{"compound": "HfPd6Ga", "space_group": "P4/mmm, #123", "method": "DFT-r2SCAN", "real relative permittivity (n² − k²) at 633 nm": 10, "imaginary part of the relative permittivity at 633 nm": 30}
{"compound": "Mg3RuZn8", "space_group": "P3m1", "method": "DFT-r2SCAN", "real relative permittivity (n² − k²) at 633 nm": -0.09, "imaginary part of the relative permittivity at 633 nm": 39}
{"compound": "Y2SeBr2", "space_group": "R-3m, #166", "method": "r2SCAN+rVV10", "real relative permittivity (n² − k²) at 633 nm": 5.9, "imaginary part of the relative permittivity at 633 nm": 5.4}
{"compound": "HfZrPd4In2", "space_group": "P-6m2, #187", "method": "DFT-r2SCAN", "real relative permittivity (n² − k²) at 633 nm": 11, "imaginary part of the relative permittivity at 633 nm": 8.9}
{"compound": "Ca3Ru", "space_group": "Pnma, #62", "method": "DFT-r2SCAN", "real relative permittivity (n² − k²) at 633 nm": -3.3, "imaginary part of the relative permittivity at 633 nm": 17}
{"compound": "Hg4I", "space_group": "C2/m, #12", "method": "r2SCAN+rVV10", "real relative permittivity (n² − k²) at 633 nm": 9.9, "imaginary part of the relative permittivity at 633 nm": 11}
{"compound": "OsSe2", "space_group": "Pa-3", "method": "DFT-r2SCAN", "real relative permittivity (n² − k²) at 633 nm": 24, "imaginary part of the relative permittivity at 633 nm": 7.0}
{"compound": "Au2PdSn", "space_group": "P4/mmm, #123", "method": "DFT-r2SCAN", "real relative permittivity (n² − k²) at 633 nm": -4.8, "imaginary part of the relative permittivity at 633 nm": 12}
{"compound": "La2ScPd2", "space_group": "P4/mbm, #127", "method": "DFT-r2SCAN", "real relative permittivity (n² − k²) at 633 nm": -1.6, "imaginary part of the relative permittivity at 633 nm": 15}
{"compound": "Y2PtSi3", "space_group": "Fmmm, #69", "method": "DFT-r2SCAN", "real relative permittivity (n² − k²) at 633 nm": 10, "imaginary part of the relative permittivity at 633 nm": 20}
{"compound": "ScPd2Sb", "space_group": "Pmmn, #59", "method": "DFT-r2SCAN", "real relative permittivity (n² − k²) at 633 nm": 2.6, "imaginary part of the relative permittivity at 633 nm": 21}
{"compound": "Co3Ge", "space_group": "Fm-3m", "method": "DFT-r2SCAN", "real relative permittivity (n² − k²) at 633 nm": 3.5, "imaginary part of the relative permittivity at 633 nm": 29}